Calculated properties

At the LDA level, a Ti$_{\mathrm{Bi}}$ center (site 1 of 2) in ordered BiGa$_{0.5}$Al$_{0.5}$O$_3$ (space group R3, #146) (substitution level 1/8) shows a lattice constant a of 5.351 Å, a lattice constant c of 13.27 Å, a mean distance from the doped site to its 6 nearest neighbours of 2.112 Å and a change in volume per atom of -1.581 %.
At the PBE level, ordered PtGe$_{0.5}$Si$_{0.5}$ (space group Pmn2$_1$, #31) shows a lattice constant a of 3.653 Å, a lattice constant b of 5.806 Å, a lattice constant c of 6.078 Å, a density of 12.64 g/cm³, a mean distance to the nearest neighbour of 2.482 Å and a shortest distance between two atoms of 2.439 Å.
According to PBE, a Fe$_{\mathrm{Ti}}$ center in SrTiO$_3$ (space group Pm, #6) (substitution level 1/6) has a lattice constant a of 3.920 Å, a lattice constant b of 3.928 Å, a lattice constant c of 3.917 Å, a mean distance from the doped site to its 6 nearest neighbours of 1.928 Å and a change in volume per atom of -2.067 %.
According to r²SCAN+D3(BJ), the P_{Se} defect (site 3 of 4) in ReMo2WSe8 (space group Imm2) (6.25% P-doped) has a lattice constant a of 3.305 Å, a lattice constant b of 25.54 Å, a lattice constant c of 5.673 Å, a mean distance from the doped site to its 3 nearest neighbours of 2.415 Å and a change in volume per atom of -2.241 %.
According to PBE, Ga$_3$PAsSb (space group P3m1, #156) has a lattice constant a of 4.119 Å and a lattice constant c of 10.11 Å.
According to r²SCAN, a Ba$_{\mathrm{Sr}}$ center in cubic SrSi$_2$ (12.5% Ba doping) has a lattice constant a of 6.569 Å, a mean distance from the doped site to its 8 nearest neighbours of 3.339 Å and a change in volume per atom of 1.378 %.
According to PBEsol, MgZnSnGeO6 (space group R3) has a lattice constant a of 5.150 Å and a lattice constant c of 13.90 Å.
According to PBE, a Bi$_{\mathrm{W}}$ center in NbWCN (space group Pmm2, #25) (25% Bi doping) has a lattice constant a of 2.939 Å, a lattice constant b of 3.027 Å, a lattice constant c of 5.165 Å, a mean distance from the doped site to its 6 nearest neighbours of 2.434 Å and a change in volume per atom of 6.344 %.